First-principles data

| Formula | Symmetry | Theory | Remark | Result |
|---|---|---|---|---|
| triclinic Pb₃Sn₃Se₂S₄ | P1 | BEEF-vdW | - | orientationally averaged effective hole mass (harmonic average) 0.482 m0; ΔH_mix relative to PbSnSe₂ (R3m) and PbSnS₂ (R3m) 3.544 meV per atom |
| Cu2GaAlTe2Se2 | C2 | HLE16 | - | orientationally averaged effective hole mass (harmonic average) 0.457 m0 |
| rhombohedral SrAlGaB₂O₇ | R3 | EV93 | doubtful | orientationally averaged effective hole mass (harmonic average) 7.093 m0 |
| triclinic ordered InAl₀.₅Ga₀.₅Se₃ | P1 | rev-vdW-DF2 | - | orientationally averaged effective hole mass (harmonic average) 0.350 m0 |
| rhombohedral SrBi₂ZrO₆ | R-3 | DFT-PBEsol | doubtful | orientationally averaged effective hole mass (harmonic average) 1.163 m0 |
| NaAsTi2O6 | C2/m | r2SCAN+D3(BJ)-ATM | - | orientationally averaged effective hole mass (harmonic average) 1.489 m0 |
| K2CdO2 | I4/mmm | mBEEF | doubtful | orientationally averaged effective hole mass (harmonic average) 2.938 m0 |
| rhombohedral CdAlSbSe | R3m | TASK | - | orientationally averaged effective hole mass (harmonic average) 0.257 m0 |
| rhombohedral RbLi₂InBr₆ | R-3 | HLE16 | doubtful | orientationally averaged effective hole mass (harmonic average) 2.185 m0 |
| CuNCO | P21/m | MGGAC | - | orientationally averaged effective hole mass (harmonic average) 1.625 m0 |
| monoclinic Li₃AlGa₂O₆ | C2/m | DFT-HSE06 | doubtful | orientationally averaged effective hole mass (harmonic average) 1.630 m0 |
| monoclinic ordered BiPTe₂I₀.₅Br₁.₅ | Cm | r2SCAN+D3(BJ) | - | orientationally averaged effective hole mass (harmonic average) 1.054 m0; maximum zone-centre vibrational frequency of the computational cell 300.3 cm-1; ΔH_mix relative to BiPTe₂I₂ (Pm) and BiPTe₂Br₂ (Pm) 2.579 meV per atom |
| tetragonal ordered LiGa₀.₅Al₀.₅Se₂ | I-42m | DFT-r2SCAN | doubtful | orientationally averaged effective hole mass (harmonic average) 1.097 m0 |
| orthorhombic KTlSe₃ | Cmc2₁ | OFR2 | - | orientationally averaged effective hole mass (harmonic average) 0.768 m0 |
| Rb2ThSnS4 | P2/m | r2SCAN+SOC | doubtful | orientationally averaged effective hole mass (harmonic average) 0.561 m0 |
| tetragonal Sr₂AlO₃H | I4mm | MN12-L | - | orientationally averaged effective hole mass (harmonic average) 1.275 m0 |
| SrNb2O6 | C2/m | DFT-r2SCAN | doubtful | orientationally averaged effective hole mass (harmonic average) 1.357 m0 |
| CdZnSc4O8 | F-43m | TASK | - | orientationally averaged effective hole mass (harmonic average) 1.089 m0 |
| tetragonal ordered Mg₀.₅Cd₀.₂₅Zn₀.₂₅S | I-42m | DFT-PBEsol | - | orientationally averaged effective hole mass (harmonic average) 0.484 m0; Hill shear modulus 20.91 GPa; polycrystalline Young's modulus (Hill) 56.49 GPa; elastic tensor component C11 80.19 GPa; elastic tensor component C12 56.11 GPa |
| monoclinic BAl₄Sb₅ | Cm | OFR2 | - | orientationally averaged effective hole mass (harmonic average) 0.171 m0 |
| rhombohedral YCd₂PO₆ | R-3 | DFT-PBEsol | - | orientationally averaged effective hole mass (harmonic average) 3.143 m0; Hill shear modulus 81.09 GPa; polycrystalline Young's modulus (Hill) 212.6 GPa; Hill-averaged Poisson ratio 0.311; polycrystalline longitudinal elastic wave velocity vl 6.700 km/s |
| monoclinic Ba₂Cu₂HfSe₃S₂ | C2/m | HISS | - | orientationally averaged effective hole mass (harmonic average) 0.502 m0; ΔH_mix relative to Ba₂Cu₂HfS₅ (C2/m) and Ba₂Cu₂HfSe₅ (C2/m) 4.714 meV per atom |
| monoclinic ordered In₀.₅Ga₀.₅Y₂N₃ | Cm | DFT-r2SCAN | - | orientationally averaged effective hole mass (harmonic average) 0.562 m0 |
| orthorhombic LiMgGaO₃ | Imm2 | DFT-r2SCAN | doubtful | orientationally averaged effective hole mass (harmonic average) 1.538 m0 |